DFT results

At the DFT (LDA) level, a 4-layer stack of MoS2 in AbA BcB CaC AcA stacking (sites lettered from the bottom, anions in capitals) (remark: not checked against measurements) shows an average electrostatic potential at the atoms of layer 2 relative to those of layer 1 (layers numbered from the bottom) of -68.5 mV, an average electrostatic potential at the atoms of layer 3 relative to those of layer 2 (layers numbered from the bottom) of -83.6 mV and an average electrostatic potential at the atoms of layer 4 relative to those of layer 3 (layers numbered from the bottom) of -15.5 mV.
At the r2SCAN+rVV10 level, the reaction Si-O + NH3 → Si-NH2 + H-O of one molecule with one Si-O bond in methylated silica glass (SiCOH) with equal numbers of methyl groups and Si atoms (simulation cell Si<sub>22</sub>C<sub>22</sub>O<sub>33</sub>H<sub>66</sub>) (at one 1.65 Å bond picked for a low transition state and for a low product, with the attacked Si bonded to 3 O and 1 C, and the leaving O to 2 Si at an angle of 128° to the bond, with the molecule beside it, before it reacts) (remark: the glass is a bond-switching model) shows a r(Si_attacked–O_leaving) of 1.65 Å, an interatomic distance from the attacked Si center to the N of the reacting molecule of 3.83 Å, a distance between the N of the molecule and the transferred H of 1.02 Å and a distance of the transferred hydrogen atom from the leaving oxygen atom of 4.02 Å.
At the DFT (r2SCAN) level, an O atom (bonded to 2 In, 1 Ga and 1 Zn at 1.90 to 2.17 Å) in amorphous InGaZnO_x (In/Ga/Zn molar ratio 2/1/3) (sample 2, generated by quenching, no defect introduced) (remark: such values missed their lab check; a learned potential made the glass) shows a C_Q (e²qQ/h) of ¹⁷O of -1.44 MHz and a η<sub>Q</sub> of 0.80.
According to scalar-relativistic r2SCAN, the Si + Ti system (two neutral atoms in free space) (lowest-lying state found, unrestricted orbitals) has a 2M_S at R = 1.2 Å of 2, a 2M_S at R = 1.3 Å of 2, a 2M_S at R = 1.4 Å of 2, a 2M_S at R = 1.5 Å of 2, a 2M_S at R = 1.6 Å of 2 and a 2M_S at R = 1.8 Å of 2.
According to rev-vdW-DF2//r2SCAN+rVV10, the reaction Hf* + 4 F* + 2 HCl(g) → Hf vacancy + HfF2Cl2(g) + 2 HF(g) at a top Hf atom (originally bonded to 6 F) on amorphous HfF<sub>4</sub> (surface unit cell of 1.39 nm²) (remark: r2SCAN+rVV10 missed its lab check on which materials etch; one site of one small amorphous model) has a total reaction energy per atom removed of 2.65 eV.
According to DFT (r2SCAN), the vacancy-type Frank partial dislocation in Ge (#227) (1/3⟨111⟩ partial dislocation, line along ⟨110⟩, fault in the (111) plane, core configuration of lowest energy found, periodic dipoles with 16 Å between cores) (remark: not checked against measurements; the cell has little or no gap, so it may not be converged; a split core, whose energy depends on the cell) has an E<sub>core</sub> (r<sub>c</sub> = b) of 0.617 eV/Å and an E<sub>core</sub> + E<sub>el</sub> + E<sub>SF</sub> per unit length of dislocation of 0.860 eV/Å.
According to DFT (r2SCAN), Al at the coincidence interface of Rh(111) with bcc Ta(110) (most favourable solute site, one atom per 0.75 nm² of interface, 6:5 surface-cell matching, twisted by 19.5°, Ta lattice strained -0.4% and -2.4%) (remark: an idealized interface, with no sites tried inside the Ta) has a smallest Al-Rh spacing around the Al solute of 2.62 Å, a q<sub>Bader</sub> of the Al solute of 2.08 e and an Al solute Voronoi volume of 13.7 Å^3.
According to r2SCAN+rVV10, the reaction Al-O + H2O → Al-OH + H-O of one molecule with one Al-O bond in amorphous Al2SiO5 (at one 1.8 Å bond picked as typical, with the attacked Al bonded to 4 O, and the leaving O to 3 Al at angles of 123° and 127° to the bond) (remark: not checked against measurements; a learned potential made the glass; other bonds change too; the search is unsure in glasses with a metal) has an energy of the unreacted molecule adjacent to the bond vs. the isolated molecule and guest-free glass of 0.67 eV.
According to ωB97M-V/SMD//B3LYP-D4, the second transition state in the aqueous cleavage of the Si-H bond of Si-H at a corner of a ten-atom cage cut from silicon and capped with H, as on a (111) face (a cluster model of silicon) by HF2⁻ (3 further explicit waters, etchant at 1 mol/L, associative path; at this point: Si-H breaks and H transfer) has a Si(central)–H(leaving) Wiberg index of 0.34, a central Si atomic charge (IAO) of 0.54 e and a q<sub>IAO</sub>(leaving H) of -0.28 e.
At the DFT (r2SCAN) level, Al2 O3 (#167) (α-Al2O3 structure type, biaxial tension, ε<sub>xx</sub> = ε<sub>yy</sub>, σ<sub>zz</sub> = 0, z ⊥ (0001)) (remark: past the first instability in r2SCAN) shows an in-plane normal stress component parallel to [2-1-10] at the stress maximum (positive if tensile) of 55.4 GPa, a normal stress σ acting in the plane at 90° to [2-1-10], at the highest point of the stress-strain curve (σ > 0 in tension) of 55.4 GPa, a shortest Al–O bond length at peak stress among bonds present in the unstrained crystal of 2.05 Å and a maximum Al–O bond length at peak stress (bonds as defined in the unstrained crystal) of 2.16 Å.
At the DFT (PBEsol) level, the non-polar Pbcn phase of Hf<sub>0.5</sub>Zr<sub>0.5</sub>O<sub>2</sub> with 6.25% of the cations replaced by Y and 6.25% by Ta (fully relaxed Hf<sub>14</sub>Zr<sub>14</sub>Y<sub>2</sub>Ta<sub>2</sub>O<sub>64</sub> supercell, one special quasi-random structure) (remark: not checked against measurements) shows a minimum pseudocubic lattice parameter of 4.955 Å, a median of the three pseudocubic lattice parameters of 5.205 Å and a longest pseudocubic lattice parameter of 5.703 Å.
At the r2SCAN+SOC level, As1 La1 N1 Ni2 (#63) (at the r2SCAN equilibrium geometry, lattice constants ordered a < c < b) shows a ρ₀λ product along a (constant mean free path approximation) of 13.2 ×10⁻¹⁶ Ω m², a (ρ₀λ)_b, constant mean free path of 19.4 ×10⁻¹⁶ Ω m², a ρλ along the c axis at constant λ of 14.5 ×10⁻¹⁶ Ω m² and a ρλ (constant λ, from direction-averaged σ) of 15.3 ×10⁻¹⁶ Ω m².